First-principles data

## Suzuki-type Li6MgCl8
r2SCAN meta-GGA results
splitting of the top two valence bands: 0.00 eV

## CsCaSb [P4/nmm, #129]
r2SCAN+rVV10 results
splitting of the top two valence bands: 0.00 eV

## Ag2SnF6 [P42/mnm]
r2SCAN meta-GGA results
splitting of the top two valence bands: 0.00 eV

## LiTl2SbS4 [I-4, #82]
r2SCAN+rVV10 results
splitting of the top two valence bands: 0.43 eV

## Rb2Mg3Cl8 [C2/m, #12]
r2SCAN+rVV10 results
splitting of the top two valence bands: 0.01 eV

## TaICl3 [Immm, #71]
r2SCAN+rVV10 results
splitting of the top two valence bands: 0.31 eV

## NaLaCr2O8 [I-4m2, #119]
r2SCAN meta-GGA results
splitting of the top two valence bands: 0.02 eV

## NaInThBr6 [P-31c]
r2SCAN+rVV10 results
splitting of the top two valence bands: 0.45 eV

## Na2SnSi2O7 [P-1, #2]
r2SCAN meta-GGA results
splitting of the top two valence bands: 0.04 eV

## C5H3BrN2S [P21/c, #14]
r2SCAN+rVV10 results
splitting of the top two valence bands: 0.00 eV

## NaBaNiH3 [P63/mmc]
r2SCAN meta-GGA results
splitting of the top two valence bands: 0.30 eV

## Hg2TlF [Pmmn]
r2SCAN+rVV10 results
splitting of the top two valence bands: 1.29 eV